Computed values

* Al₂TeO₆ [P3̄1m, #162]: HSE06 volume per atom 9.2 Å3/atom
* PdIr₂Si₂ (palladium iridium silicide) [P3̄m1, #164]: TM computed band-gap energy 0.00 eV
* Ba₃SiS [Imma, #74]: SG4 (remark: without LO-TO splitting) ω_max(Γ) 250 cm^-1
* HfTi₃Se₈ (hafnium titanium selenide) [C2/m, #12]: MACE-MPA-0 (machine-learned potential) volume per atom 22.9 Å3/atom